Relaxed structures from a DFT study of the aqueous cleavage of the Si-O bond of Si(OH)2F-OSiH3 (a cluster model of SiO2) by HF2⁻; 4 further explicit waters

They can include metastable forms and fragments. Learned potentials proposed many of the starting structures.

The reactants' complex (3 F, 14 H, 7 O and 2 Si atoms, charge -1, singlet), relaxed in B3LYP-D4 in a continuum of water:
26
pbc="F F F"
O -1.929 -0.774 -0.084
Si -1.088 -0.902 -1.466
O -0.705 0.514 -2.134
F -2.075 -1.591 -2.536
O 0.176 -1.882 -1.242
Si 1.638 -2.461 -1.743
F 0.681 0.167 2.534
F -0.855 -1.478 2.14
O 2.502 0.163 0.537
O 0.954 2.025 -0.796
O -2.944 1.701 0.657
O -0.432 2.489 1.54
H -1.528 -1.098 0.774
H -0.065 1.121 -1.639
H 2.352 -2.993 -0.563
H 1.409 -3.551 -2.722
H 2.423 -1.38 -2.382
H -0.093 -0.675 2.349
H 3.345 0.487 0.886
H 1.899 0.132 1.315
H 0.437 2.305 0.001
H 1.607 1.388 -0.418
H -2.676 0.795 0.382
H -3.611 1.567 1.347
H -1.354 2.245 1.293
H -0.067 1.686 1.97

The products' complex (3 F, 14 H, 7 O and 2 Si atoms, charge -1, singlet), relaxed in B3LYP-D4 in a continuum of water:
26
pbc="F F F"
O -1.015 -0.439 2.07
Si 0.419 -1.3 2.027
O 1.2 -1.733 0.612
F -0.425 -2.789 2.065
O -1.243 0.083 -1.928
Si -2.149 -1.3 -1.945
F 1.281 0.17 2.018
F 1.132 -1.683 3.455
O 0.857 2.678 0.952
O 2.334 2.314 -1.304
O -1.635 1.662 0.349
O 1.353 -0.226 -1.695
H -1.459 0.948 1.003
H -0.24 -0.014 -1.871
H -3.566 -0.879 -2.044
H -1.953 -2.091 -0.704
H -1.8 -2.156 -3.108
H 0.942 -2.606 0.28
H -0.065 2.466 0.663
H 1.11 1.862 1.427
H 1.832 2.518 -0.471
H 3.269 2.36 -1.053
H -1.802 -1.004 2.091
H -1.536 1.201 -0.514
H 1.395 -0.7 -0.833
H 1.767 0.659 -1.543

An intermediate (3 F, 14 H, 7 O and 2 Si atoms, charge -1, singlet), relaxed in B3LYP-D4 in a continuum of water:
26
pbc="F F F"
O 0.704 -1.895 1.145
Si 0.239 -1.986 -0.475
O 0.972 -3.031 -1.556
F 1.366 -0.752 -0.822
O -1.015 -0.997 -0.994
Si -2.652 -1.226 -1.018
F -0.882 -3.24 -0.087
F 2.722 1.719 1.499
O -0.562 1.762 -1.157
O 2.047 2.663 -0.948
O -1.335 1.751 1.44
O 0.867 0.506 2.325
H 0.231 -2.517 1.718
H 1.732 -2.638 -2.008
H -3.192 -1.461 0.342
H -3.237 0.027 -1.554
H -3.034 -2.348 -1.908
H 2.352 2.321 -0.077
H 1.878 1.159 1.871
H -0.547 0.782 -1.201
H 2.645 2.262 -1.596
H 0.383 2.044 -1.129
H -1.097 1.855 0.48
H -1.443 2.652 1.78
H 0.034 0.981 2.039
H 0.827 -0.392 1.895

An intermediate (3 F, 14 H, 7 O and 2 Si atoms, charge -1, singlet), relaxed in B3LYP-D4 in a continuum of water:
26
pbc="F F F"
O 1.094 -1.276 -1.325
Si -0.43 -0.749 -1.608
O -0.862 0.834 -1.466
F -1.622 -1.856 -1.808
O -0.859 -1.004 0.3
Si -1.978 -2.067 0.971
F -0.192 -0.629 -3.254
F 0.396 0.365 1.857
O 2.227 2.034 0.679
O 1.24 2.584 -1.917
O -1.439 2.073 0.89
O 2.087 -1.624 1.226
H -0.793 1.554 1.423
H -1.151 1.205 -0.594
H -1.632 -3.456 0.606
H -3.34 -1.726 0.509
H -1.873 -1.879 2.435
H -0.316 -0.409 0.979
H 3.018 -1.358 1.234
H 1.903 2.222 -0.229
H 1.807 2.205 -2.605
H 0.466 1.976 -1.865
H 1.556 1.434 1.069
H -2.305 1.863 1.272
H 1.4 -1.452 -0.403
H 1.599 -0.865 1.62
